- fluorine-doped SnO2 (space group P42/mnm) with 3.12% of the oxygen substituted (1.7×10²¹ dopant atoms/cm³), periodic charge-neutral doping, pristine r2SCAN lattice constants, SOC not included: r2SCAN meta-GGA (remark: not checked against measurements) EF − EC (rigid-band approximation, undoped host at the same electron concentration) 1.580 eV, DOS at the Fermi level in the rigid-band approximation (undoped host, same electron density) 2.3e+21 per eV per cm³
- tungsten-doped SnO2 (P42/mnm) with [W_Sn] = 8.6×10²⁰ cm⁻³ (3.12% of that sublattice), periodic charge-neutral doping, pristine r2SCAN lattice constants, SOC not included: TASK on r²SCAN geometries (remark: not checked against measurements; the Fermi level is uncertain; dopant states pin the Fermi level, so the carrier count is an estimate) penetration of the Fermi level into the conduction band 0.752 eV
- Ia-3 In2O3 containing 1.9×10²¹ Mo atoms/cm³ in place of 6.25% of the In atoms, charge-neutral periodic doping, site bonded to 6 oxygen atoms, cell fixed to the undoped r2SCAN lattice, dopant site symmetry -3, no spin-orbit interaction: r2SCAN meta-GGA (remark: not checked against measurements; another form is close in energy, and other methods may prefer it; dopant states pin the Fermi level, so the carrier count is an estimate) penetration of the Fermi level into the conduction band 0.528 eV
- InGaZnO4 (R3m) with Ta on 11.1% of the Ga sites (1.4×10²¹ cm⁻³), crystal with Ga and Zn in separate layers, periodic array of neutral dopants, at the undoped r2SCAN lattice, no spin-orbit coupling: LAK on r²SCAN geometries (remark: not checked against measurements) EF − EC (undoped host with the same number of electrons in jellium) 1.855 eV
- ZnO (P63mc) with Mo on 2.08% of the Zn sites (8.8×10²⁰ cm⁻³), periodic array of neutral dopants, at the undoped r2SCAN lattice, no spin-orbit coupling: TASK on r²SCAN geometries (remark: not checked against measurements) EF − EC (rigid-band approximation, undoped host at the same electron concentration) 1.400 eV, DOS at the Fermi level in the rigid-band approximation (undoped host, same electron density) 2.5e+21 per eV per cm³
- SiGe (F-43m) with P on 1.56% of the Si sites (3.7×10²⁰ cm⁻³), ordered alloy, periodic array of neutral dopants, at the undoped r2SCAN lattice, no spin-orbit coupling: LAK on r²SCAN geometries (remark: not checked against measurements) penetration of the Fermi level into the conduction band 0.130 eV
- Ia-3 In2O3 containing 1.9×10²¹ Ge atoms/cm³ in place of 6.25% of the In atoms, charge-neutral periodic doping, site bonded to 6 oxygen atoms, cell fixed to the undoped r2SCAN lattice, dopant site symmetry -3, no spin-orbit interaction: LAK on r²SCAN geometries (remark: not checked against measurements; another form is close in energy, and other methods may prefer it) penetration of the Fermi level into the conduction band 1.673 eV
- Ge (Fd-3m) with Bi on 1.85% of the Ge sites (8.1×10²⁰ cm⁻³), periodic array of neutral dopants, at the undoped r2SCAN lattice, no spin-orbit coupling, conduction band edge taken at L: TASK on r²SCAN geometries (remark: not checked against measurements; the sampled k-points may miss some valleys) EF − EC (undoped host with the same number of electrons in jellium) 0.451 eV
- Te-doped InAs (F-43m, 6.6×10²⁰ cm⁻³, 3.7% of As sites substituted), ordered neutral dopants, r2SCAN+rVV10 lattice parameters of the pristine host, spin-orbit coupling neglected: r2SCAN meta-GGA (remark: not checked against measurements; the sampled k-points may miss some valleys) EF − EC (undoped host with the same number of electrons in jellium) 1.343 eV
- InGaZnO4:Hf (R3m) at a doping concentration of 7.7×10²⁰ cm⁻³ (6.25% of In replaced), crystal with Ga and Zn in separate layers, periodic array of neutral dopants, at the undoped r2SCAN lattice, site symmetry 3m, no spin-orbit coupling: LAK on r²SCAN geometries (remark: not checked against measurements; another form is close in energy, and other methods may prefer it) EF − EC (undoped host with the same number of electrons in jellium) 0.973 eV
- Se-doped InP (F-43m, 7.3×10²⁰ cm⁻³, 3.7% of P sites substituted), ordered neutral dopants, r2SCAN+rVV10 lattice parameters of the pristine host, spin-orbit coupling neglected: r2SCAN meta-GGA (remark: not checked against measurements; the Fermi level is uncertain; the sampled k-points may miss some valleys) penetration of the Fermi level into the conduction band 0.978 eV
- P6_3mc ZnO with a substitutional Nb_Zn concentration of 8.8×10²⁰ cm⁻³ (2.08% of Zn sites), periodic array of neutral dopants, at the undoped r2SCAN lattice, site symmetry m, no spin-orbit coupling: r2SCAN meta-GGA (remark: not checked against measurements; another form is close in energy, and other methods may prefer it; the Fermi level is uncertain) penetration of the Fermi level into the conduction band 1.443 eV